Simulation summary

Q: What does r²SCAN+U give for Co2As2O7 (space group No. 5)?
A: The formation energy from the elements is -1.42 eV/atom.

Task: estimate the r²SCAN+rVV10 result for PdBi (space group No. 194) (ISPIN = 1).
Answer: formation energy from the elements -0.11 eV/atom

Task: estimate the r²SCANh result for monoclinic GaAlO3 (space group C2/m).
Answer: formation energy from the elements -2.73 eV/atom

Task: estimate the r²SCAN+rVV10 result for GeTa4W4S16 (space group No. 12) (ISPIN = 1).
Answer: formation energy from the elements -1.00 eV/atom

Q: What does r²SCAN+rVV10 give for Ti2AsF (space group No. 99)?
A: The formation energy from the elements is -1.72 eV/atom.

Task: estimate the r2SCAN result for IrCuSi2 (space group P21).
Answer: formation energy from the elements -0.24 eV/atom

Task: estimate the r2SCAN result for Ti4CrAl3 (space group No. 123).
Answer: formation energy from the elements -0.30 eV/atom

Q: What does r²SCAN+rVV10 give for Bi2SiS5 (space group No. 2)?
A: The formation energy from the elements is -0.49 eV/atom.

Task: estimate the SCAN result for BaCu2O4 (space group No. 65).
Answer: formation energy from the elements -1.48 eV/atom

Task: estimate the r²SCAN+rVV10 result for TeS2 (space group No. 164).
Answer: formation energy from the elements 0.09 eV/atom

Task: estimate the r²SCAN+rVV10 result for HfO(CO3) (space group No. 61).
Answer: formation energy from the elements -2.62 eV/atom

Task: estimate the r²SCAN+rVV10 result for Rb4SeS3 (space group Cmmm).
Answer: formation energy from the elements -1.08 eV/atom

Task: estimate the r²SCAN+U+rVV10 result for NdNi2SbO6 (space group No. 19).
Answer: formation energy from the elements -2.04 eV/atom

Task: estimate the r2SCAN result for orthorhombic ZnSnN2 (space group Pna21).
Answer: formation energy from the elements -0.09 eV/atom

In experiments on NiS (P63/mmc), the formation enthalpy is -92.8 kJ/mol (NiAs type, 298 K).
Q: What does r²SCAN+rVV10 give for α-NiS (space group No. 194)?
A: The formation energy from the elements is -0.51 eV/atom.

Task: estimate the r2SCAN result for PdNbO4 (space group No. 7).
Answer: formation energy from the elements -1.85 eV/atom

Q: What does r²SCAN+rVV10 give for CrSeI (space group No. 59)?
A: The formation energy from the elements is -0.74 eV/atom.

Task: estimate the r²SCAN+rVV10 result for Lu2HgSiO6 (space group No. 134).
Answer: formation energy from the elements -2.73 eV/atom

Q: What does r2SCAN give for MgCo (space group Fd-3m)?
A: The formation energy from the elements is 0.04 eV/atom.

Task: estimate the r²SCAN+rVV10 result for Zn3TeS2 (space group No. 144).
Answer: formation energy from the elements -0.79 eV/atom

Task: estimate the r²SCAN+rVV10 result for MgSi2Se5 (space group C2/c).
Answer: formation energy from the elements -0.71 eV/atom

Task: estimate the r²SCAN+U+rVV10 result for CuGeO3 (space group No. 62).
Answer: formation energy from the elements -1.36 eV/atom

Q: What does r²SCAN+rVV10 give for CdZn2TeSe2 (space group No. 36)?
A: The formation energy from the elements is -0.69 eV/atom.

Task: estimate the r²SCAN+rVV10 result for BiPd2ZrS6 (space group P21/m).
Answer: formation energy from the elements -0.80 eV/atom

Q: What does r2SCAN give for HfAl4GeSb (space group Amm2)?
A: The formation energy from the elements is -0.27 eV/atom.

Q: What does r2SCAN give for Ni2NbSi (space group No. 194)?
A: The formation energy from the elements is -0.54 eV/atom.

Task: estimate the r2SCAN result for Ag3BiFe4O12 (space group No. 204).
Answer: formation energy from the elements -1.05 eV/atom

Q: What does r²SCAN+rVV10 give for GeMo2O7 (space group No. 14)?
A: The formation energy from the elements is -2.01 eV/atom.

Task: estimate the r²SCAN+U result for YCu3Ru4O12 (space group No. 204).
Answer: formation energy from the elements -1.43 eV/atom

Q: What does r²SCAN+rVV10 give for GeV2S5 (space group No. 2)?
A: The formation energy from the elements is -0.81 eV/atom.

Task: estimate the r2SCAN result for Ga2C (space group C2).
Answer: formation energy from the elements 0.06 eV/atom

Q: What does r²SCAN+U+rVV10 give for Fe2TeI3 (space group No. 8)?
A: The formation energy from the elements is -0.20 eV/atom.